Simulation summary

Compound	System	Method	Remark	Result
amorphous In-Ga-Zn-O (In:Ga:Zn = 3:1:2)	O atom (bonded to 1 In and 2 Ga; to 2 In and 2 Ga without the defect; 2.60 Å from the defect) at an O vacancy (charge +2; the missing O was bonded to 1 In, 2 Ga and 1 Zn; nearest metals Zn at 2.2 Å, Ga at 2.3 Å, Ga at 2.4 Å, In at 2.5 Å and Zn at 3.4 Å)	LAK on r2SCAN geometries	such values missed their lab check; a learned potential made the glass	C_Q(¹⁷O) 5.21 MHz
a-In-Zn-O (cation ratio In:Zn = 1:1)	O atom (bonded to 2 In and 2 Zn; 3.37 Å from the defect) at interstitial H (charge -1; as a hydroxyl; nearest metals Zn at 2.4 Å, Zn at 2.5 Å, Zn at 2.6 Å, Zn at 2.8 Å and In at 3.3 Å)	LAK on r2SCAN geometries	such values missed their lab check; a learned potential made the glass; it may ionize in a larger cell; metals trap two of the electrons, and in HSE06 such forms are almost never as stable as charge +1	C_Q(¹⁷O) -0.97 MHz
amorphous In-Ga-Zn oxide (In:Ga:Zn = 5:1:6)	O atom (bonded to 4 In; to 3 In without the defect; 3.64 Å from the defect) at interstitial H (charge +1; as a hydroxyl; nearest metals In at 2.6 Å, In at 2.7 Å, In at 2.7 Å, Zn at 2.9 Å and Ga at 2.9 Å)	LAK on r2SCAN geometries	such values missed their lab check; a learned potential made the glass; includes a lasting rearrangement of the glass; the sign means little, as η is near 1	C_Q(¹⁷O) -2.38 MHz
a-Ga-Zn-O (cation ratio Ga:Zn = 5:1)	O atom (bonded to 3 Ga; 3.60 Å from the defect) at interstitial H (charge -1; as a hydroxyl; nearest metals Ga at 2.3 Å, Ga at 2.4 Å, Ga at 2.6 Å, Ga at 2.7 Å and Zn at 3.1 Å)	LAK on r2SCAN geometries	such values missed their lab check; a learned potential made the glass; metals trap two of the electrons	C_Q(¹⁷O) 5.86 MHz
a-In-Zn-O (cation ratio In:Zn = 1:3)	O atom (bonded to 2 In and 2 Zn; 3.31 Å from the defect) at an O vacancy holding two H (charge +2; as one H on metal and a hydroxyl; the missing O was bonded to 3 In and 1 Zn; nearest metals Zn at 1.7 Å, In at 2.0 Å, In at 2.6 Å, In at 3.0 Å and In at 3.6 Å)	r²SCAN	such values missed their lab check; a learned potential made the glass; the sign means little, as η is near 1	C_Q(¹⁷O) -2.43 MHz; ηQ 0.91
amorphous In-Ga-Zn oxide (In:Ga:Zn = 1:1:4)	O atom (bonded to 4 Zn; 3.16 Å from the defect) at interstitial H (charge +1; as a hydroxyl; nearest metals Zn at 2.4 Å, Zn at 2.4 Å, Zn at 2.5 Å, Zn at 2.7 Å and In at 2.7 Å)	HSE06 on r2SCAN geometries	such values missed their lab check; a learned potential made the glass; the sign means little, as η is near 1	C_Q(¹⁷O) 2.11 MHz
amorphous In-Ga-Zn oxide (In:Ga:Zn = 1:1:2)	O atom (bonded to 1 In, 1 Ga and 2 Zn; to 1 In, 1 Ga and 1 Zn without the defect; 2.63 Å from the defect) at interstitial H (charge -1; as H on metal; nearest metals Zn at 1.6 Å, Zn at 1.9 Å, Ga at 2.5 Å, Zn at 2.6 Å and Ga at 3.0 Å)	HSE06 on r2SCAN geometries	such values missed their lab check; a learned potential made the glass; usually not the lowest form at this charge	C_Q(¹⁷O) 4.47 MHz
a-In-Zn-O (cation ratio In:Zn = 5:1)	O atom (bonded to 3 In and 1 Zn at 2.04 to 2.22 Å), defect-free quenched configuration #5	HSE06 on r2SCAN geometries	such values missed their lab check; a learned potential made the glass; the sign means little, as η is near 1	C_Q(¹⁷O) 2.45 MHz
a-In-Ga-O (cation ratio In:Ga = 1:5)	O atom (bonded to 1 In and 2 Ga; 3.16 Å from the defect) at an O vacancy holding one H (charge -1; as H on metal; the missing O was bonded to 3 Ga; nearest metals Ga at 1.9 Å, Ga at 2.1 Å, Ga at 2.2 Å, Ga at 3.2 Å and Ga at 3.3 Å)	HSE06 on r2SCAN geometries	such values missed their lab check; a learned potential made the glass; metals trap two of the electrons, and in HSE06 such forms are almost never as stable as charge +1	C_Q(¹⁷O) 4.84 MHz
a-In-Zn-O (cation ratio In:Zn = 1:5)	O atom (bonded to 1 In and 3 Zn at 1.91 to 2.22 Å) (the higher in coupling of 2 such), defect-free quenched configuration #4	r²SCAN	such values missed their lab check; a learned potential made the glass	C_Q(¹⁷O) 3.69 MHz; ηQ 0.32
a-Ga-Zn-O (cation ratio Ga:Zn = 1:1)	O atom (bonded to 2 Ga and 2 Zn; 3.76 Å from the defect) at interstitial H (charge +1; as a hydroxyl; nearest metals Zn at 2.2 Å, Ga at 2.3 Å, Zn at 2.4 Å, Zn at 2.6 Å and Ga at 2.6 Å)	LAK on r2SCAN geometries	such values missed their lab check; a learned potential made the glass	C_Q(¹⁷O) 2.32 MHz
a-In-Zn-O (cation ratio In:Zn = 2:1)	O atom (bonded to 2 In and 2 Zn at 1.95 to 2.26 Å), defect-free quenched configuration #3	r²SCAN	such values missed their lab check; a learned potential made the glass; the sign means little, as η is near 1	C_Q(¹⁷O) 2.80 MHz; ηQ 0.92
a-Ga-Zn-O (cation ratio Ga:Zn = 2:1)	O atom (bonded to 2 Ga and 1 Zn; 3.33 Å from the defect) at interstitial H (charge -1; as H on metal; nearest metals Ga at 1.6 Å, Zn at 1.8 Å, Ga at 3.0 Å, Ga at 3.1 Å and Ga at 3.2 Å)	HSE06 on r2SCAN geometries	such values missed their lab check; a learned potential made the glass; usually not the lowest form at this charge; includes a lasting rearrangement of the glass; the sign means little, as η is near 1	C_Q(¹⁷O) 3.07 MHz
amorphous InGaZnO4 of low density (5.24 g/cm³)	O atom (bonded to 2 In and 1 Ga; 3.35 Å from the defect) at an O vacancy with one H 3.1 Å away (charge -1; as H on metal; the missing O was bonded to 1 In, 2 Ga and 1 Zn; the metals nearest to the vacant site are Zn at 1.6 Å, In at 2.0 Å, Ga at 2.3 Å, In at 3.2 Å and Ga at 3.4 Å)	LAK on r2SCAN geometries	such values missed their lab check; a learned potential made the glass; it may ionize in a larger cell; metals trap two of the electrons, and in HSE06 such forms are almost never as stable as charge +1	C_Q(¹⁷O) 5.75 MHz
amorphous Ga2O3	O atom (bonded to 3 Ga; 3.49 Å from the defect) at interstitial H (charge -1; as a hydroxyl; nearest metals Ga at 2.4 Å, Ga at 2.5 Å, Ga at 2.7 Å, Ga at 2.7 Å and Ga at 2.8 Å)	LAK on r2SCAN geometries	such values missed their lab check; a learned potential made the glass; metals trap two of the electrons	C_Q(¹⁷O) 4.24 MHz
amorphous In-Ga-Zn-O (In:Ga:Zn = 5:1:3)	O atom (bonded to 4 In; 3.09 Å from the defect) at an O vacancy holding one H (charge +1; as H on metal; the missing O was bonded to 2 In and 2 Zn; nearest metals In at 1.9 Å, Zn at 2.0 Å, Zn at 2.4 Å, In at 2.6 Å and Ga at 3.5 Å)	r²SCAN	such values missed their lab check; a learned potential made the glass	C_Q(¹⁷O) 2.06 MHz; ηQ 0.65
amorphous In-Ga-Zn-O (In:Ga:Zn = 1:4:1)	O atom (bonded to 1 Ga and 3 Zn at 1.84 to 2.16 Å), defect-free quenched configuration #8	HSE06 on r2SCAN geometries	such values missed their lab check; a learned potential made the glass; the sign means little, as η is near 1	C_Q(¹⁷O) -3.54 MHz
amorphous In-Ga-Zn-O (In:Ga:Zn = 10:1:1)	O atom (bonded to 4 In at 2.11 to 2.31 Å), defect-free quenched configuration #6	r²SCAN	such values missed their lab check; a learned potential made the glass	C_Q(¹⁷O) -2.07 MHz; ηQ 0.55
amorphous In-Ga-Zn oxide (In:Ga:Zn = 2:3:1)	O atom (bonded to 1 In and 2 Ga; 3.79 Å from the defect) at interstitial H (charge -1; as H on metal; nearest metals Ga at 1.5 Å, Ga at 2.5 Å, Ga at 2.7 Å, In at 2.9 Å and In at 3.2 Å)	HSE06 on r2SCAN geometries	such values missed their lab check; a learned potential made the glass; usually not the lowest form at this charge	C_Q(¹⁷O) 6.56 MHz
a-In-Zn-O (cation ratio In:Zn = 1:2)	O atom (neighbours Zn at 1.96 Å (which has 4 O), Zn at 1.99 Å (4 O), In at 2.17 Å (6 O), In at 2.21 Å (5 O); 2.61 Å from the defect) at interstitial H (charge -1; as H on metal; nearest metals Zn at 1.8 Å, In at 2.0 Å, Zn at 2.8 Å, Zn at 3.0 Å and In at 3.0 Å)	HSE06 on r2SCAN geometries	such values missed their lab check; a learned potential made the glass; usually not the lowest form at this charge; the sign means little, as η is near 1	C_Q(¹⁷O) 1.60 MHz; ηQ 0.99
a-In-Ga-O (cation ratio In:Ga = 2:1)	O atom (neighbours Ga at 1.79 Å (which has 4 O), In at 2.04 Å (5 O), In at 2.27 Å (4 O); 3.27 Å from the defect) at an O vacancy (charge 0; the missing O was bonded to 2 In and 1 Ga; nearest metals In at 1.7 Å, In at 1.9 Å, Ga at 2.0 Å, In at 3.6 Å and In at 3.8 Å)	r²SCAN	such values missed their lab check; a learned potential made the glass	C_Q(¹⁷O) 4.12 MHz; ηQ 0.76
amorphous In-Ga-Zn-O (In:Ga:Zn = 3:2:1)	O atom (neighbours In at 2.03 Å (which has 4 O), Ga at 2.12 Å (4 O), In at 2.15 Å (6 O), In at 2.28 Å (5 O); 2.33 Å from the defect) at an O vacancy holding one H (charge +1; as H on metal; the missing O was bonded to 1 In, 1 Ga and 1 Zn; nearest metals Ga at 1.8 Å, Zn at 1.9 Å, In at 2.3 Å, Ga at 3.2 Å and Ga at 3.5 Å)	r²SCAN	such values missed their lab check; a learned potential made the glass	C_Q(¹⁷O) -2.07 MHz; ηQ 0.69
a-In-Ga-O (cation ratio In:Ga = 1:1)	O atom (bonded to 2 In and 2 Ga; 3.00 Å from the defect) at interstitial H (charge -1; as a hydroxyl; nearest metals In at 2.4 Å, Ga at 2.6 Å, In at 2.8 Å, Ga at 3.1 Å and Ga at 3.3 Å)	r²SCAN	such values missed their lab check; a learned potential made the glass; metals trap two of the electrons, and in HSE06 such forms are almost never as stable as charge +1	C_Q(¹⁷O) -2.59 MHz; ηQ 0.75
amorphous In-Ga oxide (In:Ga = 1:2)	O atom (bonded to 3 Ga; 2.09 Å from the defect) at interstitial H (charge -1; as a hydroxyl; nearest metals Ga at 2.4 Å, In at 2.8 Å, Ga at 2.9 Å, Ga at 3.1 Å and Ga at 3.4 Å)	HSE06 on r2SCAN geometries	such values missed their lab check; a learned potential made the glass; metals trap two of the electrons, and in HSE06 such forms are almost never as stable as charge +1	C_Q(¹⁷O) 4.39 MHz